DFT results

co-doped Rh Σ3(111) GB (P on the open host site, Si on the compact host site, 2-fold cell) | DFT (r2SCAN) | excess volume: 1.79 Å | specific resistance: 1.158 fΩ m²
a Σ9(114) grain boundary in Rh with P in hole 2 and B in hole 3 and B for its tight atom | DFT (r2SCAN) | excess volume: 1.06 Å | specific resistance: 0.724 fΩ m²
Cu Σ9(221) GB + S (interstitial, site 1) | DFT (r2SCAN) | excess volume: 1.01 Å | specific resistance: 0.778 fΩ m²
W Σ3(111) GB + Cl (interstitial, site 1) | DFT (r2SCAN) | excess volume: 0.837 Å | specific resistance: 1.668 fΩ m²
Mo Σ13(510) GB + S_i (site 3) | DFT (r2SCAN) | excess volume: 0.561 Å | specific resistance: 0.971 fΩ m²
Σ = 9 (114) CSL boundary in molybdenum containing an interstitial C atom at site 3 and S in place of the tightly packed host atom | DFT (r2SCAN) | excess volume: 1.07 Å | specific resistance: 1.562 fΩ m²
a Σ11(332) grain boundary in W with B in hole 2 and N in hole 3 and Si for its roomy atom | DFT (r2SCAN) | excess volume: 1.19 Å | specific resistance: 2.144 fΩ m²
Cu Σ9(114) GB + S_i (site 1) + C_i (site 3) + V_Cu (loose site) + S_Cu (tight site) | DFT (r2SCAN) | excess volume: 1.64 Å | specific resistance: 1.294 fΩ m²
Cu Σ3(110) twist GB with O_i at site 2 | DFT (r2SCAN) | excess volume: 0.492 Å | specific resistance: 0.621 fΩ m²
Ru (11$\bar{2}$3) grain boundary with P at interstitial site 2 and substitutional S at the tight site | DFT (r2SCAN) | excess volume: 0.999 Å | specific resistance: 0.901 fΩ m²
a Σ3(111) grain boundary in W with P in hole 1 | DFT (r2SCAN) | excess volume: 0.836 Å | specific resistance: 1.896 fΩ m²
Σ9(114) copper grain boundary with sulfur in interstice 1 and oxygen substituted at the spacious site | DFT (r2SCAN) | excess volume: 0.970 Å | specific resistance: 0.96 fΩ m²
Ru (10$\bar{1}$3) grain boundary with F at interstitial site 1 and substitutional O at the tight site | DFT (r2SCAN) | excess volume: 1.22 Å | specific resistance: 1.138 fΩ m²
Ru (10$\bar{1}$3) grain boundary (structure 2) | DFT (r2SCAN) | excess volume: 0.0522 Å | specific resistance: 0.517 fΩ m²
Σ27(115) Cu GB with C_i in cavity 1 and C_Cu at the large-volume site | DFT (r2SCAN) | excess volume: 1.18 Å | specific resistance: 0.762 fΩ m²
Σ3(111) GB in Rh with F segregated to one large-volume and one small-volume substitutional site per 3-fold supercell | DFT (r2SCAN) | excess volume: 1.34 Å | specific resistance: 0.652 fΩ m²